Calculations on PdAu2InSn (P3m1) (on the lattice of CoAu2InSn) with DFT (PBEsol) yield a density of states within about 0.2 eV of the Fermi energy of 0.329 states/eV per atom.
With rev-vdW-DF2, we obtain for CuAlTe2 (Amm2) a density of states within about 0.2 eV of the Fermi energy of 0.245 states/eV per atom and a Fermi velocity averaged over the Fermi surface of 8.732 10⁵ m/s.
Calculations on a 2D sheet of NbSe2 with MS2 yield a density of states within about 0.2 eV of the Fermi energy of 0.863 states/eV per atom.
Calculations on rock-salt ScN (Fm-3m) (+2.4% biaxial strain in the (001) plane) with DFT (PBEsol) yield a density of states within about 0.2 eV of the Fermi energy of 0.028 states/eV per atom, an energy difference ΔE with respect to the unstrained lattice of 17.14 meV atom⁻¹ and a direction-averaged in-plane stress σ_ip (positive for tension) of 9.886 GPa.
With DFT (r2SCAN), we obtain for Co2AlGa (Fm-3m) a density of states within about 0.2 eV of the Fermi energy of 0.489 states/eV per atom, a Fermi velocity averaged over the Fermi surface of 2.855 10⁵ m/s, a Voigt–Reuss–Hill shear modulus of 108.8 GPa, a Hill Young's modulus E_H of 276.5 GPa, a single-crystal elastic constant C11 of 293.4 GPa and a single-crystal elastic constant C12 of 155.8 GPa.
Calculations on CdPbS2 (P4/mmm) (at 2 GPa) with DFT (r2SCAN) yield a density of states within about 0.2 eV of the Fermi energy of 0.101 states/eV per atom.
Calculations on LiInOTe (Pmm2) (-0.75% biaxial strain in the (001) plane) with DFT (r2SCAN) (remark: doubtful: it relaxed to a cell whose proportions differ from the given one's by over 8%) yield a density of states within about 0.2 eV of the Fermi energy of 0.192 states/eV per atom, a Fermi velocity averaged over the Fermi surface of 4.139 10⁵ m/s, an energy difference ΔE with respect to the unstrained lattice of 0.248 meV atom⁻¹ and a direction-averaged in-plane stress σ_ip (positive for tension) of -0.264 GPa.
Calculations on KYGa2Sb2 (Pmm2) (at 4.5 GPa) with DFT (LDA) yield a density of states within about 0.2 eV of the Fermi energy of 0.341 states/eV per atom.
Calculations on TaRuRhAl (P4mm) with DFT (PBE) yield a density of states within about 0.2 eV of the Fermi energy of 0.582 states/eV per atom and a Fermi velocity averaged over the Fermi surface of 4.264 10⁵ m/s.
With SCAN, we obtain for eta-AuSn4 (Ccce) (on the lattice of CuSn4) a density of states within about 0.2 eV of the Fermi energy of 0.390 states/eV per atom.
Calculations on L10 AuCu (P4/mmm) (-1% biaxial strain in the (001) plane) with DFT (PBEsol) yield a density of states within about 0.2 eV of the Fermi energy of 0.260 states/eV per atom and a direction-averaged in-plane stress σ_ip (positive for tension) of -1.697 GPa.
Calculations on fcc In with DFT (PBE) yield a density of states within about 0.2 eV of the Fermi energy of 0.468 states/eV per atom, a Fermi velocity averaged over the Fermi surface of 14.02 10⁵ m/s, a Voigt–Reuss–Hill shear modulus of 2.74 GPa, a Hill Young's modulus E_H of 8.03 GPa, a single-crystal elastic constant C11 of 36.94 GPa and a single-crystal elastic constant C12 of 36.55 GPa. As measured, In (A6, I4/mmm) has a shear modulus of 3.68 GPa. As measured, In (face-centred tetragonal, I4/mmm) has a Young's modulus of 10.8 GPa.
Calculations on a 2D sheet of TiSnS2Se2 with vdW-DF-cx yield a density of states within about 0.2 eV of the Fermi energy of 0.158 states/eV per atom.
Calculations on ZrNbO4 (P-4m2) with DFT (PBE) yield a density of states within about 0.2 eV of the Fermi energy of 0.646 states/eV per atom.
With DFT (PBEsol), we obtain for InAuO (Cmme) a density of states within about 0.2 eV of the Fermi energy of 0.093 states/eV per atom.
Calculations on PbHgSTe (P4/mmm) with revPBE yield a density of states within about 0.2 eV of the Fermi energy of 0.330 states/eV per atom and a Fermi velocity averaged over the Fermi surface of 6.639 10⁵ m/s.